## Rb2NaAgTiSe4 (C222)
r2SCAN+D3(BJ) results
remark: doubtful: the cell and its end members may not have kept one structure
ΔE$_{mix}$ vs. C222 Rb$_{2}$Ag$_{2}$TiSe$_{4}$ and C222 Rb$_{2}$Na$_{2}$TiSe$_{4}$: -5.592 meV atom⁻¹